{"compound": "FeCu2PdN", "space_group": "P4/mmm", "method": "GGA-PBE", "density [g/cm³]": 8.579, "mean distance to the nearest neighbour [Å]": 2.094, "mean distance from Cu to its 2 nearest neighbours [Å]": 1.964, "mean distance from Fe to its 2 nearest neighbours [Å]": 1.904}
{"compound": "bcc vanadium metal (311)", "system": "6.8-Å-thick slab", "method": "GGA-PBE", "mean distance to the nearest neighbour [Å]": 2.367, "distance between the film's outermost nuclei [Å]": 5.657, "shortest distance between two atoms [Å]": 2.224}
{"compound": "Ge2BiSb3Te8", "space_group": "Pm", "system": "2D form, 1L nanosheet", "method": "r²SCAN", "remark": "doubtful", "ionization potential [eV]": 5.31}
{"compound": "cubic BaCl2", "space_group": "Fm-3m", "system": "(111) surface, 8.4 Å film", "method": "DFT-LDA", "calculated band gap [eV]": 5.34}